r²SCAN predicts that copper silver sulfide (AgCuS) (#62) has a distance to the next valence band of 0.05 eV. r2SCAN+U gives Na2Co(HPO3)2 (P212121) a mean spins with what they induce (Co) of 3 μB. r²SCAN predicts that Y2Ni3RuGa4 (#115) has an interband ε2 (3 eV) of 9.2 and an interband ε2 (5 eV) of 6.0. r²SCAN gives Hf3ZrAg2 (P4mm) an electrons per atom (filled shells, Hf 5d) of 3.1, a band centre from the Fermi level (filled shells, Hf 5d) of -1.77 eV, an electrons per atom (filled shells, Zr 4d) of 3.1, a band centre from the Fermi level (filled shells, Zr 4d) of -1.61 eV, an electrons per atom (filled shells, Ag 4d) of 9.7 and a band centre from the Fermi level (filled shells, Ag 4d) of -5.49 eV.